RuCl2(CO)3(ads) → RuCl2(CO)2(ads) + CO(ads) on Cl-covered Ru(0001), initial Cl coverage 3.9 atoms nm⁻², simulation cell of 1.02 nm² in the surface plane
functional: rev-vdW-DF2
remark: the saddle has no imaginary mode on a rigid slab; the layer rearranges into a higher form than its reference, and a lower one may exist
d(Ru–C) at the transition state for the bond being cleaved: 2.88 Å
net Bader charge of the adsorbate at the transition state: -1.15 e
ΔE_ZPE‡ for the forward reaction: -0.02 eV